DFT results

At the r²SCAN+D4 level, Bi4Te3S3 (R3m) shows a density ρ of 7.14 g/cc and an energy relative to competing phases of 14 meV/atom.

At the r²SCAN+rVV10 level, rhombohedral ordered Sn0.125Ge0.875Te (R3m) shows a density ρ of 6.13 g/cc, an energy relative to competing phases of 30 meV/atom and a cohesive energy (E_coh) of 3.31 eV atom⁻¹.

At the r²SCAN+rVV10 level, barite-type barium manganate(VI) shows a density ρ of 4.78 g/cc, an energy relative to competing phases of 2 meV/atom and a cohesive energy (E_coh) of 5.10 eV atom⁻¹. In the lab, it shows a density of 4.85 g/cm³ (298 K).

According to r²SCANh, rhombohedral ordered ZnIn0.125Ga1.875O4 (R-3m) has a density ρ of 6.28 g/cc and an energy relative to competing phases of 8 meV/atom.

According to r2SCAN, tetragonal Ga2SiSe (I-42d) has a density ρ of 4.42 g/cc, an energy relative to competing phases of 37 meV/atom and a cohesive energy (E_coh) of 3.53 eV atom⁻¹.

At the r²SCAN+rVV10 level, monoclinic Ag16Be8Sn8Te32Cl (Cm) (non-spin-polarized) shows a density ρ of 5.90 g/cc, a cohesive energy (E_coh) of 3.11 eV atom⁻¹ and a DOS(E_F) of 0.191 per eV per atom.

At the r²SCAN+U+rVV10 level, triclinic LiMnO(AsO4) (P-1) shows a density ρ of 4.41 g/cc and an energy relative to competing phases of 40 meV/atom.

According to r²SCAN+rVV10, cubic In4GeSe4 (Pa-3) has a density ρ of 5.68 g/cc, an energy relative to competing phases of 6 meV/atom and a cohesive energy (E_coh) of 3.40 eV atom⁻¹.